{"formula": "Pd₃Tl₂S₂", "sg": "No. 166", "case": "Sn dopant on a Tl site (8-fold site), substituted fraction x = 1/8", "xc": "r²SCAN", "electronic DOS in a window of about ±0.4 eV centered on the Fermi energy [states/eV per atom]": 0.503}
{"formula": "La₄Co₃NiO₁₀", "sg": "No. 2", "xc": "HISS", "max. atomic spin moment ms [μ_B]": 2.642}
{"formula": "Zr₃S₂Te₄", "sg": "No. 156", "case": "Nb dopant on a Zr site (site 2 of 3), substituted fraction x = 1/12", "xc": "r²SCAN+D3(BJ)", "cell parameter a [angstrom]": 3.849, "c [angstrom]": 19.49, "mean dopant-site bond length (CN = 6) [angstrom]": 2.828, "relative change in volume per atom [%]": -1.180}
{"formula": "InAlTe₃", "sg": "No. 14", "case": "(001)-oriented surface, film 11.1 angstroms in thickness", "xc": "LDA", "conduction band minimum below the vacuum level [eV]": 4.53}
{"formula": "ZrRhAs", "sg": "Pnma", "case": "(010) surface, 5.9 Å film", "xc": "r²SCAN", "E_surf [J/m2]": 2.01}
{"formula": "CsCO₃", "sg": "No. 167", "case": "neutral Cs monovacancy, 40-atom supercell", "xc": "LDA", "remark": "doubtful: the moment doesn't fit the electron count, so bands are partly filled on this k-mesh", "total magnetization of the cell [μ_B]": 3.27, "max. atomic spin moment ms [μ_B]": 0.320}
{"formula": "Ti2Co2Cu2GaAl", "sg": "P-4m2", "xc": "r²SCAN", "electronic DOS in a window of about ±0.4 eV centered on the Fermi energy [states/eV per atom]": 0.734}
{"formula": "SnHfSe₃", "sg": "No. 11", "case": "2D form, 2-layer stack", "xc": "r²SCAN+rVV10", "mean nearest-neighbour distance [angstrom]": 2.676, "z_max − z_min of the atomic positions [angstrom]": 16.02, "average spacing between adjacent layers [angstrom]": 9.495}